compound, symmetry, system, method, remark, transition level ε(2+/+) measured from the VBM [eV], transition level ε(2+/+) measured down from the CBM [eV]
alpha-Al₂O₃, "R-3c, no. 167", "P-for-Al substitution, M_tot = 0 μ_B at q = +2, M_tot = 1 μ_B at q = +1", DD-r2SCAN, one charge is never the lowest (negative U), 6.10, 4.05